Calculated properties

[r²SCAN] Si dangling bond with two Si back bonds and one O back bond near the Si(001)/HfO2 interface after Br addition, depth 0.5 Å in the Si, upper (001) face against HfO2, interface 1 (remark: one site in one model; the site was built around H, so may be tight; a lower structure may be missing; the passivant also bonds to other atoms; not checked against measurements): passivation energy relative to Br2 molecules (negative if exothermic) with the Fermi level at Si midgap = -1.96 eV, passivation reaction energy ΔEr (products minus reactants, HBr source, 1/2 H2 by-product, EF at mid-gap of Si) = -1.42 eV